With scalar-relativistic r2SCAN, we obtain for a neutral Tc atom interacting with a neutral Hg atom in vacuum (spin-polarized (unrestricted), lowest state found) a net number of unpaired spins at a separation of 0.4 Å of 3, a net number of unpaired spins at a separation of 0.5 Å of 1, a net number of unpaired spins at a separation of 0.6 Å of 1, a net number of unpaired spins at a separation of 0.7 Å of 1, a net number of unpaired spins at a separation of 0.8 Å of 3 and a net number of unpaired spins at a separation of 0.9 Å of 3. With scalar-relativistic r2SCAN, we obtain for a neutral Rh atom interacting with a neutral Pt atom in vacuum (spin-polarized (unrestricted), lowest state found) (remark: spin-contaminated, so the true ground state's may differ) a net number of unpaired spins at a separation of 0.45 Å of 3. With scalar-relativistic r2SCAN, we obtain for the Sr + Sr system (two neutral atoms in free space) (spin-polarized (unrestricted), lowest state found) (remark: spin-contaminated, so the true ground state's may differ) a net number of unpaired spins at a separation of 0.3 Å of 0.00, a net number of unpaired spins at a separation of 1.2 Å of 0.00, a net number of unpaired spins at a separation of 1.3 Å of 0.00, a net number of unpaired spins at a separation of 1.4 Å of 0.00, a net number of unpaired spins at a separation of 3 Å of 0.00 and a net number of unpaired spins at a separation of 3.25 Å of 0.00. With scalar-relativistic MP2, we obtain for a neutral In atom interacting with a neutral Ta atom in vacuum (spin-polarized (unrestricted), lowest state found) (remark: unlike r2SCAN's) a net number of unpaired spins at a separation of 1.8 Å of 0.00, a net number of unpaired spins at a separation of 2 Å of 0.00 and a net number of unpaired spins at a separation of 2.2 Å of 0.00. With scalar-relativistic LDA, we obtain for a neutral S atom interacting with a neutral Hf atom in vacuum (spin-polarized (unrestricted), lowest state found) (remark: unlike r2SCAN's) a net number of unpaired spins at a separation of 0.9 Å of 0.00, a net number of unpaired spins at a separation of 1.1 Å of 2, a net number of unpaired spins at a separation of 1.2 Å of 2 and a net number of unpaired spins at a separation of 1.3 Å of 0.00. Calculations on a neutral Al atom interacting with a neutral Hf atom in vacuum (spin-polarized (unrestricted), lowest state found) with scalar-relativistic ωB97M-V (remark: unlike r2SCAN's) yield a net number of unpaired spins at a separation of 0.6 Å of 1 and a net number of unpaired spins at a separation of 1.1 Å of 1. With scalar-relativistic MP2, we obtain for an isolated pair of neutral C and Tc atoms (lowest electronic state found, spin-unrestricted) (remark: unlike r2SCAN's) a net number of unpaired spins at a separation of 1.3 Å of 1 and a net number of unpaired spins at a separation of 1.4 Å of 1. Calculations on a neutral Te atom interacting with a neutral Hf atom in vacuum (spin-polarized (unrestricted), lowest state found) with scalar-relativistic r2SCAN yield a net number of unpaired spins at a separation of 0.45 Å of 2, a net number of unpaired spins at a separation of 0.6 Å of 0.00, a net number of unpaired spins at a separation of 0.7 Å of 0.00, a net number of unpaired spins at a separation of 0.8 Å of 0.00, a net number of unpaired spins at a separation of 0.9 Å of 0.00 and a net number of unpaired spins at a separation of 1 Å of 0.00. Calculations on a neutral Ca atom interacting with a neutral Mn atom in vacuum (spin-polarized (unrestricted), lowest state found) with scalar-relativistic CCSD(T) (remark: less sure, as one determinant describes the pair poorly; unlike r2SCAN's) yield a net number of unpaired spins at a separation of 2.2 Å of 5. With scalar-relativistic LDA, we obtain for an isolated pair of neutral C and Pd atoms (lowest electronic state found, spin-unrestricted) (remark: unlike r2SCAN's) a net number of unpaired spins at a separation of 0.6 Å of 0.00. Calculations on a neutral Y atom interacting with a neutral Ta atom in vacuum (spin-polarized (unrestricted), lowest state found) with scalar-relativistic ωB97M-V (remark: unlike r2SCAN's) yield a net number of unpaired spins at a separation of 0.9 Å of 0.00, a net number of unpaired spins at a separation of 1.4 Å of 2, a net number of unpaired spins at a separation of 1.5 Å of 2, a net number of unpaired spins at a separation of 1.6 Å of 2 and a net number of unpaired spins at a separation of 1.8 Å of 2. Calculations on a neutral Be atom interacting with a neutral In atom in vacuum (spin-polarized (unrestricted), lowest state found) with scalar-relativistic ωB97M-V (remark: unlike r2SCAN's) yield a net number of unpaired spins at a separation of 1.8 Å of 1.